Calculated properties

HISS predicts that Zn_Si close to the interface of the a-SiO2/a-InGaZnO4 heterostructure, model no. 2 (layer: amorphous SiO2, distance from interface 2: 0.9 Å, bonded atoms: 4 O) (remark: one site in one model; shallow levels aren't counted; includes a wider rearrangement of the stack) has an equilibrium trap charge state with E_F at E_v of a-InGaZnO4 of -1 e and an equilibrium charge state at E_F = E_C in a-InGaZnO4 of -2 e.